Computed values

wurtzite GaP, (10-10) slab, d_slab = 6.7 Å by WC → electron affinity χ 3.86 eV; vs experiment: GaP (cubic, F-43m): electron affinity 4 eV
NiAs-type MgTe (P6₃/mmc, #194), (10-10) slab, d_slab = 14.5 Å by DFT-PBEsol → computed band gap 1.28 eV; vs experiment: bulk MgTe (phase not stated): band gap 3.49 eV
WSSe, neutral antisite S on the W sublattice in a sheet, 36-atom host supercell by revPBE → computed widest gap in the density of states around EF 0.973 eV, computed energy of the lowest unoccupied state relative to the highest occupied state 0.000 eV
LiI, (001) film, ~15 Å thick, outermost Li replaced by Cu by DFT-PBEsol → computed Eg (direct) 1.738 eV
tetragonal SnP, (100) slab, d_slab = 9.5 Å by PW91 (remark: doubtful: it includes the strain energy of another functional's geometry) → surface energy σ 0.58 J/m^2
Nb₃Al₈ (C2/m, #12) by DFT-PBE → cell volume per atom 16.2 A^3/atom
CaMg₃F₈ (Pm-3m, #221) by DFT-PBE (remark: doubtful: it includes the strain energy of another functional's geometry) → enthalpy of mixing ΔH_mix from the Fm-3m end members CaF₂ and MgF₂ 35.54 meV/atom
NbMoGe4 (Pmc21), neutral Mo vacancy, 24-atom cell, from the pure elements by DFT-PBE (remark: doubtful: it includes the strain energy of another functional's geometry) → ΔEf 2.00 eV
Li₂Ga₂AlGe (P1, #1), Pb-for-Ga substitution (site 3 of 4), substituted fraction x = 1/8 by DFT-PBEsol → energy of substitution 0.49 eV
BN (F-43m, #216), (110) slab, d_slab = 5.1 Å by DFT-PBEsol → ionization potential 6.53 eV
ordered Sc₀.₇₅In₀.₂₅N (P4/mmm, #123), Cd-for-In substitution, substituted fraction x = 1/4 by r2SCAN+D3(BJ)-ATM → computed widest gap in the density of states around EF 0.289 eV, computed energy of the lowest unoccupied state relative to the highest occupied state 0.000 eV
ZnSiP₂ (R3m, #160) by DFT-PBE → average DOS within approximately ±0.4 eV of the Fermi level 0.150 states/eV per atom